At the r²SCAN level, FeTa₃S₆ (P6₃22, #182) (no spin) shows a N(E) within ~0.4 eV of E_F of 0.316 states/eV per atom. According to PET-OMAD-S (machine-learned potential), SiMo4Ge7 (Pm) (-0.5% biaxial strain in the (001) plane) has a total energy per atom referenced to zero strain of 0.847 meV/atom and an average in-plane normal stress (+ tensile, − compressive) of -1.794 GPa. At the GGA-PBEsol level, ZnCd₂CaO₄ (P3m1, #156) shows a conduction-band effective mass of 0.19 m0. At the DFT-LDA level, Ga₂InPAs₂ (I4̄m2, #119) shows a hole conductivity effective mass (directional harmonic mean) of 0.063 m0, a G_Hill of 40.21 GPa, an isotropic Young's modulus in the Voigt–Reuss–Hill (VRH) scheme of 101.8 GPa, a second-order elastic constant C11 of 133.5 GPa and a second-order elastic constant C12 of 28.58 GPa.